Within r2SCAN meta-GGA, K2BiMoO4(PO4) (Ibca) is found to have an electron Frohlich coupling of 8.19 and a mean longitudinal polar phonon of 42 meV. P-type transport in S1 Se1 Zn2 (P3m1, no. 156) was studied in r2SCAN + spin-orbit coupling, where its highest power factor over relaxation time (300 K) equals 6.0 ×10¹⁰ W/(m K² s), its highest power factor over relaxation time (600 K) equals 19 ×10¹⁰ W/(m K² s) and its highest power factor over relaxation time (900 K) equals 37 ×10¹⁰ W/(m K² s). Free carriers (electrons) in B1 Ba1 Na1 O3 (C2/m, no. 12) was studied in r2SCAN + spin-orbit coupling, where its highest power factor over relaxation time (300 K) equals 3.4 ×10¹⁰ W/(m K² s), its highest power factor over relaxation time (600 K) equals 9.2 ×10¹⁰ W/(m K² s) and its highest power factor over relaxation time (900 K) equals 16 ×10¹⁰ W/(m K² s). Within r2SCAN meta-GGA, Sr2LuNbO6 double perovskite (at 600 K) is found to have a lattice thermal conductivity within one 100 nm grain (a) of 1.6 W/(m K), a lattice thermal conductivity within one 100 nm grain (b) of 1.5 W/(m K) and a lattice thermal conductivity within one 100 nm grain (c) of 1.6 W/(m K).